First-principles data

Ga3Al2As3Sb2 (Cm), (010) surface, 8.3 Å film by PET-MAD-S 1.6 (machine-learned potential) => surface formation energy 0.66 J/m^2
(101)-oriented WPtAu surface (P4/nmm), 8.1 Å thick film by HSE06 (remark: doubtful: it includes the strain energy of another functional's geometry) => surface formation energy 2.01 J/m^2
(100)-oriented ZrPd2Al5 surface (I4/mmm), 10.2 Å thick film by PBEsol => surface formation energy 1.76 J/m^2
In2Ga2AlSb5 (I-4m2), (100) surface, 4.4 Å film by PET-OMat-S+D3(BJ) (machine-learned potential) => surface formation energy 0.54 J/m^2
Co3Al4 (R-3m), (0001) surface, 6.4 Å film by WC (remark: doubtful: it includes the strain energy of another functional's geometry) => surface formation energy 1.85 J/m^2
MnAu2Sn6 (Immm), (100) surface, 9.0 Å film by MACE-MPA-0 (machine-learned potential) => surface formation energy 0.49 J/m^2
(100)-oriented Rb2CuAuCl2Br4 surface (I4/mmm), 3.7 Å thick film by r²SCAN => surface formation energy 0.18 J/m^2
(110)-oriented ordered Hf0.2Zr0.8Zn surface (P4/mmm), 7.0 Å thick film by r²SCAN => surface formation energy 1.83 J/m^2
Mn2Fe2Co (Fmmm), (010) surface, 3.9 Å film by MEAM (force field) => surface formation energy 1.98 J/m^2
(001)-oriented HfTa6Mo2 surface (C2/m), 9.4 Å thick film by SCAN+rVV10 (remark: doubtful: it includes the strain energy of another functional's geometry) => surface formation energy 2.92 J/m^2
(110)-oriented ScZrAl surface (I4mm), 11.1 Å thick film by LDA (remark: doubtful: it includes the strain energy of another functional's geometry) => surface formation energy 1.69 J/m^2
Ga3Al2PAs4 (Cm), (010) surface, 4.0 Å film by HSE06 => surface formation energy 0.60 J/m^2
(100)-oriented MgZn2S2Se surface (Imm2), 7.8 Å thick film by BEEF-vdW (remark: doubtful: it includes the strain energy of another functional's geometry) => surface formation energy 0.45 J/m^2
Zr2C (dizirconium carbide) (R-3m), (11-20) facet, 8.3 Å thick film by PBEsol => surface formation energy 2.64 J/m^2
(110)-oriented BaPdZnSb2 surface (P4/nmm), 4.8 Å thick film by PBEsol => surface formation energy 0.71 J/m^2
(110)-oriented RhPdZnGa surface (P4mm), 10.7 Å thick film by HSE12 (remark: doubtful: it includes the strain energy of another functional's geometry) => surface formation energy 1.43 J/m^2
(10-11)-oriented Sr2CN2F2 surface (P-3m1), 9.6 Å thick film by HSE06 => surface formation energy 0.35 J/m^2
(10-10)-oriented Ta2IrAl3 surface (P63/mmc), 8.9 Å thick film by r2SCAN+D3(BJ)-ATM+SOC (remark: doubtful: it includes the strain energy of another functional's geometry) => surface formation energy 2.25 J/m^2
MgYAl4 (Immm), (100) surface, 8.9 Å film by MS-B86bl (remark: doubtful: it includes the strain energy of another functional's geometry) => surface formation energy 1.08 J/m^2
Li2SiO3 (dilithium metasilicate) (Cmc21), (110) facet, 4.7 Å thick film by r²SCAN => surface formation energy 1.10 J/m^2
(110)-oriented CaZnSn surface (F-43m), 9.3 Å thick film by optB88-vdW (remark: doubtful: it includes the strain energy of another functional's geometry) => surface formation energy 0.87 J/m^2
(11-20)-oriented HfTaCN surface (R-3m), 7.9 Å thick film by r²SCAN => surface formation energy 3.17 J/m^2
(100)-oriented Mg2AgGaS4 surface (I-42m), 8.5 Å thick film by SevenNet-0 (machine-learned potential) => surface formation energy 0.82 J/m^2
In3GaP3Sb (Amm2), (010) surface, 12.5 Å film by r²SCAN => surface formation energy 0.76 J/m^2